Simulation summary

## lanthanum scandium aluminum oxide (LaScAl$_{2}$O$_{6}$) (space group P$\bar{3}$m1, #164), under uniaxial strain of +1.5% in the [11$\bar{2}$0] direction, other dimensions fixed
HSE06 results
computed band gap: 5.0 eV

## PtI2Br (space group C2/c), +1% biaxial strain in the (001) plane
PBEsol results
remark: doubtful: the gap is so narrow that the bands may be crossed or inverted
computed band gap: 0.1 eV

## scandium gallium nitride (Sc$_{5}$GaN$_{6}$) (space group C2/m, #12), +3% (001) biaxial strain
HSE06 results
computed band gap: 1.4 eV

## CdBi2S4 (space group C2/m)
HSE06 results
computed band gap: 2.2 eV

## Cs2AuH5 (space group I4mm), -3% biaxial strain in the (001) plane
HSE06 results
computed band gap: 2.2 eV

## TiFe$_{4}$Ir intermetallic (space group F$\bar{4}$3m, #216)
PBEsol results
computed band gap: 0.0 eV

## Y$_{3}$GaSe$_{4}$S$_{2}$ (space group P1, #1), +2.4% (001) biaxial strain
AK13 results
computed band gap: 2.5 eV

## NpOSe (space group P4/nmm, #129), uniaxial strain ∥ [100]: +0.8%
PBEsol+SOC results
remark: doubtful
computed band gap: 0.0 eV

## Ga$_{2}$Al$_{2}$B$_{3}$N$_{7}$ (space group Imm2, #44)
HSE06 results
computed band gap: 3.8 eV

## Ge$_{2}$Si (space group I4/mmm, #139), initial structure: MoSi$_{2}$ type
AM05 results
computed band gap: 0.0 eV

## U2Ta (space group I4/mmm)
r2SCAN+SOC results
computed band gap: 0.0 eV

## C$_{10}$H$_{8}$N$_{2}$S$_{2}$ (space group P2$_{1}$/c, #14), at a pressure of 0.5 GPa
LC-ωPBE results
computed band gap: 8.5 eV